Relaxed structures from a DFT study of Fe on Al's site at the As core of the 90° Shockley partial in AlAs (F-43m)

They can include metastable forms and reference structures, such as a clean host or a free molecule. Learned potentials proposed many of the starting structures, and made any amorphous part.

The defect in the dipole's cell (Al287As288Fe, charge -3, net moment 4 μB), relaxed in r2SCAN:
576
Lattice="19.6482 -19.728 0.0167 22.0094 19.728 -0.0284 0 0 16.0645" pbc="T T T"
As 20.435 -16.856 0.014
Al 22.73 -16.027 0.017
As 15.683 -13.56 0.015
As 22.632 -13.565 0.012
Al 18.002 -12.738 0.015
As 10.989 -10.274 0.021
As 17.977 -10.272 0.012
As 24.89 -10.26 0.004
Al 20.298 -9.452 0.01
As 20.333 -6.991 0.011
As 27.207 -7.022 0.005
Al 15.713 -6.15 0.003
Al 22.653 -6.161 0.007
Al 29.516 -6.233 0.02
Al 8.611 -6.128 0.018
As 29.54 -3.807 0.016
As 36.253 -3.758 0.012
As 8.518 -3.67 0.021
As 15.846 -3.693 0
As 22.77 -3.704 0.008
Al 3.815 -2.865 0.012
Al 18.207 -2.871 0.006
Al 25.094 -2.864 -0.001
As 18.573 -0.428 -0.001
Al 1.11 0.414 0.017
Al 7.935 0.403 0.042
Al 35.914 0.366 0.019
As 28.239 2.817 0
As 35.477 2.833 0.015
As 21.201 2.872 0.001
Al 23.541 3.699 0.002
Al 37.782 3.697 -0.008
Al 16.692 3.76 0.003
As 30.653 6.091 0.017
As 16.758 6.201 0.007
As 23.644 6.165 0.002
Al 19.055 7.007 0.001
Al 25.981 6.974 0.008
Al 32.987 6.953 0.006
As 12.155 9.429 -0.012
As 26.004 9.444 0
As 19.068 9.459 0.002
Al 14.455 10.241 0.022
Al 21.369 10.285 -0.004
Al 28.333 10.27 0.008
As 21.323 12.743 -0.01
As 28.301 12.74 -0.006
Al 16.702 13.528 0.001
Al 23.63 13.566 -0.012
As 23.516 16.025 -0.023
Al 18.863 16.846 -0.015
Al 31.817 -2.971 0.137
As 3.45 -0.417 0.075
Al 30.655 3.58 0.09
As 14.42 12.681 0.057
Al 13.974 0.618 0.256
As 32.024 -0.57 0.478
Al 11.652 0.609 1.366
As 12.256 -3.578 1.863
As 34.695 -0.499 1.909
As 10.971 2.936 1.926
As 16.98 -16.849 2.019
Al 19.283 -16.022 2.024
As 19.175 -13.561 2.02
As 26.07 -13.524 1.995
Al 14.479 -12.759 2.023
Al 21.483 -12.741 2.019
As 14.48 -10.273 2.017
As 21.447 -10.282 2.016
As 28.342 -10.273 1.999
Al 23.753 -9.452 2.016
Al 30.658 -9.506 2.011
Al 9.829 -9.408 2.033
Al 16.812 -9.447 2.021
As 30.647 -7.08 2.014
As 16.852 -6.977 2.026
As 23.775 -7.001 2.015
As 9.841 -6.91 2.024
Al 19.19 -6.16 2.021
Al 26.086 -6.191 2.01
Al 12.189 -6.064 1.956
As 5.034 -3.672 2.028
As 19.318 -3.699 2.028
As 26.158 -3.745 2.008
Al 21.66 -2.862 2.017
Al 28.462 -2.935 2.01
Al 35.134 -2.88 2.022
Al 14.699 -2.818 1.991
As 28.782 -0.521 1.967
As 21.973 -0.411 2.019
Al 17.542 0.408 2.038
Al 24.322 0.421 1.984
Al 39.344 0.42 1.985
As 4.231 2.869 2.005
As 17.771 2.868 2.011
As 24.693 2.872 2.009
Al 34.19 3.58 2.02
Al 20.077 3.703 2.014
Al 27.081 3.656 2.009
Al 6.492 3.757 1.968
Al 13.238 3.799 1.974
As 27.148 6.138 2.013
As 34.167 6.092 2.003
As 13.299 6.234 2.006
As 20.183 6.164 2.01
Al 29.502 6.938 2.034
Al 8.719 7.018 1.961
Al 15.607 6.996 2.013
Al 22.497 6.995 2.009
As 15.613 9.438 2.022
As 29.518 9.436 2.015
As 22.525 9.459 2.006
Al 17.907 10.266 2.01
Al 24.844 10.285 2.006
As 17.864 12.716 2.005
As 24.812 12.752 2
Al 20.153 13.555 1.999
Al 27.133 13.59 2.003
As 20.041 16.008 1.986
Al 22.324 16.848 1.985
As 22.019 19.303 1.991
Al 32.924 -6.226 2.091
Al 7.358 -2.792 2.063
As 15.266 -0.423 2.068
Al 4.651 0.423 2.06
As 31.829 2.751 2.087
As 32.88 -3.795 2.174
As 7.032 -0.342 2.183
Fe 31.024 0.4 2.384
As 11.793 -0.389 3.68
Al 35.867 0.388 3.839
Al 11.2 -2.761 3.932
Al 27.72 0.367 3.929
As 20.447 -16.853 4.031
Al 22.744 -16.026 4.033
As 15.688 -13.562 4.026
As 22.634 -13.568 4.027
Al 18.007 -12.74 4.027
Al 24.931 -12.74 4.019
As 10.991 -10.279 4.035
As 17.982 -10.276 4.025
As 24.887 -10.291 4.02
Al 20.302 -9.454 4.024
Al 27.192 -9.487 4.011
Al 13.314 -9.406 4.016
As 27.185 -7.054 4.018
As 20.339 -6.994 4.024
As 13.334 -6.912 3.998
Al 29.502 -6.317 4.019
Al 22.656 -6.161 4.022
Al 15.693 -6.124 4.032
Al 8.684 -6.011 4.035
As 29.48 -3.911 4.002
As 36.284 -3.754 4.015
As 15.794 -3.657 4.043
As 22.775 -3.705 4.023
As 8.714 -3.493 4.042
Al 3.795 -2.875 4.028
Al 18.178 -2.854 4.033
Al 25.098 -2.876 4.015
As 3.459 -0.421 4.024
As 25.383 -0.426 4.008
As 38.236 -0.417 3.983
Al 1.137 0.42 4.01
Al 14.09 0.392 4.043
As 28.235 2.812 4.03
As 35.482 2.847 4.003
As 14.326 2.865 3.968
As 21.208 2.876 4.023
As 7.568 3.015 4.003
Al 16.627 3.687 4.009
Al 23.546 3.706 4.014
Al 37.793 3.696 3.995
Al 9.868 3.789 3.956
As 16.726 6.146 4.016
As 9.862 6.233 3.964
As 23.653 6.175 4.016
Al 32.992 6.948 4.009
Al 12.16 7.023 4.009
Al 19.03 6.975 4.015
Al 25.99 6.992 4.013
As 19.055 9.432 4.013
As 12.154 9.456 4.016
As 26.026 9.47 4.012
Al 14.464 10.234 4.029
Al 21.358 10.269 4.013
Al 28.359 10.313 4.013
As 14.443 12.666 4.049
As 21.317 12.728 4.006
As 28.361 12.804 4.006
Al 16.717 13.529 4.017
Al 23.622 13.556 4.006
As 23.504 16.014 3.996
Al 18.887 16.857 3.992
As 18.554 -0.41 4.096
Al 20.892 0.422 4.052
Al 30.672 3.569 4.068
As 30.657 6.082 4.061
Al 31.691 -2.983 4.185
Al 8.05 0.615 4.277
As 31.163 -0.586 4.672
Al 10.37 0.606 5.388
As 28.899 -0.612 5.834
As 34.885 -0.461 5.889
As 10.983 2.939 5.942
As 16.974 -16.848 6.037
Al 19.283 -16.025 6.041
As 19.173 -13.562 6.038
As 26.067 -13.523 6.042
Al 14.511 -12.731 6.031
Al 21.483 -12.742 6.037
As 14.491 -10.254 6.022
As 21.447 -10.282 6.035
As 28.342 -10.273 6.021
Al 23.754 -9.453 6.026
Al 30.653 -9.491 6.042
Al 9.83 -9.408 6.039
Al 16.824 -9.442 6.031
As 30.645 -7.059 6.047
As 16.865 -6.978 6.027
As 23.776 -7.001 6.031
As 9.839 -6.912 6.04
Al 19.2 -6.16 6.032
Al 26.09 -6.203 6.028
Al 12.186 -6.063 6.026
As 26.16 -3.758 6.03
As 5.01 -3.703 6.028
As 19.332 -3.703 6.03
As 12.245 -3.574 6.027
Al 28.477 -3.018 6.006
Al 21.674 -2.865 6.034
Al 35.133 -2.923 6.005
Al 7.322 -2.81 6.034
As 22.019 -0.417 6.044
Al 24.345 0.432 6.025
Al 39.363 0.425 5.979
As 4.221 2.875 6.033
As 17.745 2.867 6.026
As 24.688 2.884 6.026
Al 13.271 3.731 5.985
Al 20.064 3.695 6.025
Al 27.06 3.684 6.006
Al 34.291 3.673 6.027
Al 6.492 3.757 6.036
As 13.294 6.182 6.004
As 20.174 6.159 6.025
As 27.14 6.158 6.025
As 34.201 6.151 6.019
Al 8.72 7.013 5.984
Al 15.597 6.978 6.023
Al 22.492 6.987 6.022
Al 29.487 6.97 6.038
As 15.611 9.422 6.031
As 22.52 9.451 6.021
As 29.512 9.458 6.027
Al 17.909 10.249 6.021
Al 24.84 10.272 6.02
As 17.876 12.696 6.013
As 24.802 12.736 6.014
Al 20.159 13.554 6.015
Al 27.121 13.568 6.01
As 20.051 16.012 6.001
Al 22.335 16.854 6.008
As 22.058 19.315 6.006
Al 32.947 -6.276 6.073
As 32.91 -3.846 6.109
Al 14.658 -2.794 6.07
As 6.756 -0.41 6.109
Al 4.483 0.413 6.072
Al 17.367 0.42 6.088
As 31.963 2.813 6.121
As 14.982 -0.347 6.194
Al 32.617 0.402 6.341
As 10.225 -0.405 7.686
Al 10.835 -2.786 7.941
Al 27.934 0.396 7.936
Al 35.96 0.38 7.893
As 15.682 -13.559 8.046
As 22.638 -13.559 8.046
Al 18.005 -12.737 8.047
Al 24.926 -12.695 8.037
As 17.979 -10.27 8.044
As 24.901 -10.248 8.037
Al 13.323 -9.432 8.034
Al 20.302 -9.449 8.043
Al 27.213 -9.446 8.029
As 13.365 -6.955 8.012
As 20.341 -6.986 8.044
As 27.233 -6.997 8.038
Al 22.663 -6.155 8.042
Al 15.714 -6.149 8.037
As 36.282 -3.791 8.002
As 15.847 -3.691 8.034
As 22.793 -3.695 8.042
As 29.608 -3.75 8.047
Al 18.208 -2.868 8.043
Al 25.124 -2.861 8.036
As 18.577 -0.425 8.038
As 25.537 -0.416 7.979
As 38.281 -0.432 7.993
Al 20.901 0.423 8.035
As 28.249 2.849 8.003
As 35.484 2.826 8.036
As 7.632 2.879 8.017
As 21.201 2.877 8.036
As 14.406 3.016 8.02
Al 23.541 3.705 8.034
Al 37.799 3.7 8.024
Al 9.886 3.77 7.956
Al 16.69 3.763 8.035
As 30.655 6.113 8.046
As 9.857 6.213 7.987
As 16.756 6.204 8.037
As 23.642 6.169 8.035
Al 12.163 6.99 8.013
Al 19.054 7.009 8.035
Al 25.979 6.975 8.037
Al 32.993 6.96 8.027
As 12.155 9.427 8.023
As 26.003 9.445 8.033
As 19.066 9.46 8.036
Al 14.462 10.217 8.042
Al 21.369 10.284 8.03
Al 28.331 10.272 8.038
As 21.324 12.741 8.027
As 28.3 12.741 8.026
Al 16.72 13.494 8.017
Al 23.632 13.564 8.025
As 23.519 16.023 8.019
Al 18.886 16.832 8.007
As 20.442 -16.853 8.054
Al 22.737 -16.022 8.054
As 10.99 -10.27 8.052
Al 29.547 -6.205 8.053
Al 8.61 -6.128 8.051
As 8.518 -3.67 8.055
Al 3.818 -2.866 8.05
As 3.461 -0.417 8.121
Al 1.127 0.418 8.073
Al 7.935 0.403 8.076
Al 30.654 3.621 8.073
As 14.436 12.652 8.064
Al 31.936 -3.026 8.182
Al 13.972 0.619 8.29
As 32.511 -0.623 8.619
Al 11.65 0.609 9.399
As 34.762 -0.616 9.786
As 12.256 -3.577 9.896
As 26.069 -13.523 10.028
As 14.476 -10.28 10.049
As 21.455 -10.274 10.049
As 28.337 -10.274 10.033
Al 30.651 -9.51 10.045
Al 23.763 -9.44 10.048
As 23.795 -6.985 10.047
Al 26.109 -6.165 10.045
Al 12.19 -6.063 9.989
As 26.214 -3.709 10.043
Al 35.151 -3.043 10.029
Al 21.675 -2.858 10.048
Al 14.698 -2.816 10.024
As 28.852 -0.451 10.003
As 22.025 -0.408 10.039
Al 24.394 0.418 10.007
Al 39.316 0.424 10.024
As 4.234 2.87 10.04
As 10.97 2.935 9.959
As 17.77 2.873 10.043
As 24.704 2.873 10.034
Al 34.194 3.572 10.039
Al 20.077 3.707 10.048
Al 27.085 3.655 10.046
Al 6.494 3.758 10.002
Al 13.237 3.798 10.007
As 27.149 6.136 10.041
As 34.153 6.08 10.031
As 13.299 6.232 10.039
As 20.181 6.168 10.044
Al 8.718 7.017 9.994
Al 15.607 6.994 10.046
Al 22.496 6.995 10.045
As 29.517 9.442 10.046
As 22.524 9.46 10.041
Al 17.906 10.264 10.045
Al 24.844 10.282 10.041
As 17.861 12.715 10.045
As 24.812 12.749 10.036
Al 20.152 13.552 10.035
Al 27.133 13.589 10.038
As 20.034 16.008 10.026
Al 22.32 16.848 10.023
As 21.996 19.304 10.031
As 16.981 -16.846 10.055
Al 19.289 -16.018 10.06
As 19.176 -13.558 10.054
Al 14.476 -12.768 10.055
Al 21.486 -12.735 10.052
Al 16.811 -9.45 10.054
Al 9.83 -9.408 10.066
As 30.637 -7.082 10.054
As 16.855 -6.978 10.058
As 9.841 -6.91 10.057
Al 32.943 -6.33 10.113
Al 19.194 -6.159 10.053
As 5.035 -3.674 10.065
As 19.329 -3.696 10.059
Al 28.536 -2.907 10.059
Al 7.359 -2.793 10.098
As 15.265 -0.421 10.1
Al 4.658 0.424 10.101
Al 17.54 0.412 10.072
As 31.769 2.798 10.124
Al 29.496 6.949 10.066
As 15.612 9.434 10.055
As 32.913 -3.918 10.199
As 7.037 -0.343 10.22
Al 31.153 0.398 10.34
As 11.793 -0.389 11.712
Al 27.194 -9.476 12.045
Al 13.314 -9.408 12.05
As 13.335 -6.914 12.029
Al 11.2 -2.761 11.965
As 25.447 -0.418 12.037
As 38.11 -0.423 11.971
Al 1.124 0.419 12.045
Al 35.702 0.386 11.967
As 35.443 2.843 12.035
As 14.326 2.866 12.001
As 7.569 3.014 12.035
Al 16.626 3.691 12.043
Al 23.555 3.701 12.048
Al 37.779 3.683 12.026
Al 9.869 3.787 11.988
As 9.861 6.231 11.995
As 23.656 6.17 12.046
Al 12.159 7.02 12.041
Al 25.993 6.985 12.05
As 12.151 9.452 12.047
As 26.027 9.464 12.044
Al 21.356 10.27 12.049
Al 28.359 10.311 12.049
As 21.312 12.73 12.044
As 28.362 12.802 12.039
Al 23.619 13.556 12.04
As 23.498 16.014 12.032
Al 18.863 16.853 12.025
As 20.448 -16.852 12.065
Al 22.746 -16.023 12.066
As 15.674 -13.575 12.059
As 22.634 -13.565 12.059
Al 17.998 -12.747 12.06
Al 24.932 -12.735 12.052
As 10.992 -10.281 12.066
As 17.979 -10.281 12.057
As 24.89 -10.284 12.053
Al 20.301 -9.455 12.056
As 20.344 -6.994 12.055
As 27.191 -7.039 12.054
Al 29.502 -6.281 12.061
Al 22.663 -6.156 12.053
Al 15.694 -6.125 12.063
Al 8.684 -6.013 12.068
As 29.511 -3.866 12.065
As 36.262 -3.757 12.084
As 15.796 -3.657 12.073
As 22.793 -3.699 12.05
As 8.715 -3.494 12.075
Al 3.792 -2.875 12.062
Al 18.181 -2.852 12.061
Al 25.122 -2.866 12.055
As 3.449 -0.422 12.057
As 18.566 -0.409 12.118
Al 14.089 0.393 12.075
Al 20.91 0.42 12.067
Al 27.811 0.357 12.079
As 28.226 2.822 12.075
As 21.215 2.875 12.05
As 30.651 6.101 12.092
As 16.724 6.15 12.053
Al 32.992 6.946 12.05
Al 19.029 6.979 12.051
As 19.051 9.437 12.052
Al 14.466 10.216 12.072
As 14.442 12.643 12.104
Al 16.709 13.519 12.061
Al 31.773 -3.034 12.185
Al 30.632 3.604 12.152
Al 8.054 0.615 12.312
As 31.483 -0.647 12.467
Al 10.372 0.606 13.422
As 28.958 -0.543 14.012
Al 24.35 0.422 14.049
Al 39.283 0.413 13.997
As 10.985 2.939 13.975
Al 13.272 3.732 14.018
As 13.294 6.183 14.036
Al 8.719 7.011 14.015
As 24.802 12.734 14.045
Al 20.148 13.562 14.049
Al 27.121 13.566 14.042
As 20.031 16.021 14.037
Al 22.318 16.858 14.037
As 22.004 19.316 14.017
As 16.958 -16.854 14.064
Al 19.272 -16.031 14.069
As 19.167 -13.567 14.069
As 26.066 -13.524 14.074
Al 14.503 -12.738 14.069
Al 21.478 -12.745 14.068
As 14.488 -10.26 14.054
As 21.445 -10.284 14.066
As 28.339 -10.276 14.052
Al 23.752 -9.451 14.059
Al 30.649 -9.491 14.071
Al 9.83 -9.411 14.074
Al 16.821 -9.446 14.063
As 30.635 -7.063 14.078
As 16.864 -6.981 14.057
As 23.777 -6.999 14.063
As 9.841 -6.914 14.072
Al 32.934 -6.274 14.122
Al 19.199 -6.162 14.061
Al 26.089 -6.187 14.064
Al 12.187 -6.064 14.057
As 5.011 -3.705 14.059
As 19.331 -3.705 14.056
As 26.175 -3.743 14.066
As 12.246 -3.575 14.059
Al 21.673 -2.867 14.057
Al 28.482 -2.923 14.065
Al 35.096 -2.907 14.085
Al 7.322 -2.811 14.066
Al 14.659 -2.794 14.1
As 34.829 -0.451 14.051
As 6.756 -0.411 14.139
As 22.02 -0.42 14.061
Al 4.483 0.412 14.1
Al 17.372 0.419 14.111
As 31.928 2.809 14.149
As 4.222 2.874 14.064
As 17.747 2.866 14.056
As 24.691 2.877 14.06
Al 20.067 3.692 14.054
Al 27.065 3.675 14.076
Al 34.256 3.658 14.085
Al 6.492 3.756 14.068
As 34.193 6.141 14.057
As 20.176 6.157 14.056
As 27.141 6.152 14.063
Al 15.597 6.98 14.063
Al 22.494 6.984 14.054
Al 29.487 6.968 14.087
As 15.608 9.425 14.081
As 22.521 9.448 14.053
As 29.513 9.456 14.061
Al 17.904 10.257 14.06
Al 24.841 10.269 14.052
As 17.864 12.707 14.063
As 32.885 -3.853 14.177
As 14.985 -0.347 14.223
Al 32.497 0.382 14.366
As 10.226 -0.405 15.719
As 13.364 -6.957 16.044
Al 10.836 -2.786 15.973
As 25.443 -0.42 16.048
As 38.259 -0.425 16.036
Al 27.835 0.351 15.995
As 7.633 2.879 16.048
Al 9.887 3.771 15.989
As 9.858 6.214 16.018
Al 12.164 6.993 16.045
Al 24.92 -12.704 16.068
Al 27.201 -9.462 16.06
Al 13.321 -9.434 16.067
Al 20.896 0.419 16.056
As 14.407 3.016 16.053
